{"formula": "tetragonal La4PdZn", "sg": "P4/mcc, #124", "case": "(101)-oriented surface, 7.0 Å film", "xc": "PBEsol", "N(E) within ~0.2 eV of EF [states/eV per atom]": 1.376}
{"formula": "tetragonal Co2PdSi2", "sg": "P4/mbm, #127", "xc": "PBEsol", "N(E) within ~0.2 eV of EF [states/eV per atom]": 0.545, "arithmetic mean of the Voigt and Reuss shear moduli [GPa]": 96.22, "E_Hill [GPa]": 253.4, "elastic modulus C11 [GPa]": 369.5, "elastic modulus C12 [GPa]": 184.1, "elastic modulus C13 [GPa]": 138.3}
{"formula": "ScCl", "sg": "R-3m", "case": "sheet, 3 layers", "xc": "r2SCAN+rVV10", "N(E) within ~0.2 eV of EF [states/eV per atom]": 1.620}
{"formula": "Ta5Pd", "sg": "Cmmm", "case": "(010) surface, 20.2 Å film", "xc": "optB88-vdW", "N(E) within ~0.2 eV of EF [states/eV per atom]": 0.998}
{"formula": "trigonal In2AlAs3", "sg": "P-3m1, #164", "case": "(10-10)-oriented surface, 16.9 Å film", "xc": "LDA", "N(E) within ~0.2 eV of EF [states/eV per atom]": 0.414}
{"formula": "rhombohedral ScCrAs2", "sg": "R-3m, #166", "case": "(11-20)-oriented surface, 3.8 Å film", "xc": "mBEEF", "N(E) within ~0.2 eV of EF [states/eV per atom]": 0.436, "near-EF spin polarization [%]": 99.87, "maximum site-projected spin moment [Bohr magnetons]": 3.296}
{"formula": "orthorhombic GdRu2B2", "sg": "Fddd, #70", "case": "(010)-oriented surface, 4.4 Å film", "xc": "HSE06", "N(E) within ~0.2 eV of EF [states/eV per atom]": 0.467, "near-EF spin polarization [%]": 2.57, "maximum site-projected spin moment [Bohr magnetons]": 7.063}
{"formula": "ScZrTi2P2", "sg": "I4mm", "case": "(100) surface, 3.7 Å film", "xc": "r2SCAN", "N(E) within ~0.2 eV of EF [states/eV per atom]": 1.575}
{"formula": "rhombohedral Ru", "sg": "R-3m, #166", "case": "(11-20)-oriented surface, 4.0 Å film", "xc": "SG4", "N(E) within ~0.2 eV of EF [states/eV per atom]": 1.520}
{"formula": "Co2Ni", "sg": "I4/mmm", "case": "(100) surface, 4.9 Å film", "xc": "LDA", "N(E) within ~0.2 eV of EF [states/eV per atom]": 1.157, "near-EF spin polarization [%]": -70.79, "maximum site-projected spin moment [Bohr magnetons]": 1.803}
{"formula": "Zr2PdZn2", "sg": "P4/mbm", "case": "(101) surface, 10.0 Å film", "xc": "HSE06", "N(E) within ~0.2 eV of EF [states/eV per atom]": 0.562}
{"formula": "CaCuP2", "case": "(100) film, about 10 Å thick (on the ordered crystal's own axes), with La for the outermost Ca", "xc": "TASK", "N(E) within ~0.2 eV of EF [states/eV per atom]": 0.337, "near-EF spin polarization [%]": 11.41, "maximum site-projected spin moment [Bohr magnetons]": 0.078}
{"formula": "Ir8Rh", "case": "(100) film, about 8 Å thick ({110} on the underlying cubic axes), with Co for the outermost Ir", "xc": "MS1", "N(E) within ~0.2 eV of EF [states/eV per atom]": 1.097, "near-EF spin polarization [%]": -2.83, "maximum site-projected spin moment [Bohr magnetons]": 2.016}
{"formula": "TiTaMn", "case": "film with its surfaces parallel to the (110) planes, about 11 Å thick, with V for the outermost Mn", "xc": "PBEsol", "N(E) within ~0.2 eV of EF [states/eV per atom]": 1.127}
{"formula": "Zr2TiVN4", "sg": "R3m", "case": "(11-20) surface, 6.2 Å film", "xc": "PBEsol", "N(E) within ~0.2 eV of EF [states/eV per atom]": 0.555}
{"formula": "tetragonal Mg8Bi", "sg": "I4/mmm, #139", "case": "(100)-oriented surface, 14.6 Å film", "xc": "MS-PBEl", "N(E) within ~0.2 eV of EF [states/eV per atom]": 0.402}
{"formula": "tetragonal YScAgCu", "sg": "P4mm, #99", "case": "(110)-oriented surface, 9.5 Å film", "xc": "HSE06", "N(E) within ~0.2 eV of EF [states/eV per atom]": 0.691}
{"formula": "TiNi2Cu", "sg": "P4/mmm", "case": "(110) surface, 4.3 Å film", "xc": "r2SCAN+rVV10", "N(E) within ~0.2 eV of EF [states/eV per atom]": 0.528}
{"formula": "rhombohedral Pd3Zn2Al2", "sg": "R-3m, #166", "case": "(10-11)-oriented surface, 10.8 Å film", "xc": "mTASK", "N(E) within ~0.2 eV of EF [states/eV per atom]": 0.282}
{"formula": "monoclinic HfTi2CrC4", "sg": "C2/m, #12", "xc": "LDA", "N(E) within ~0.2 eV of EF [states/eV per atom]": 0.453, "near-EF spin polarization [%]": 40.43, "maximum site-projected spin moment [Bohr magnetons]": 1.189}
{"formula": "Pt3Au2", "case": "film with its surfaces parallel to the (0001) planes, about 12 Å thick ({111} on the underlying cubic axes)", "xc": "PBEsol", "N(E) within ~0.2 eV of EF [states/eV per atom]": 1.119}
{"formula": "LaRuIn4", "case": "film with its surfaces parallel to the (001) planes, about 15 Å thick (on the ordered crystal's own axes)", "xc": "MS-PBEl", "remark": "doubtful: the average over energy may be far from the value at the Fermi level itself, and can even change the other way", "N(E) within ~0.2 eV of EF [states/eV per atom]": 0.484}
{"formula": "Sr2Ag2Ga", "sg": "C2/c", "case": "(010) surface, 12.1 Å film", "xc": "optB88-vdW", "N(E) within ~0.2 eV of EF [states/eV per atom]": 0.663}
{"formula": "BaRuZnP", "case": "film with its surfaces parallel to the (100) planes, about 8 Å thick (on the ordered crystal's own axes), with Ni for the outermost Ru", "xc": "PBEsol", "N(E) within ~0.2 eV of EF [states/eV per atom]": 0.463}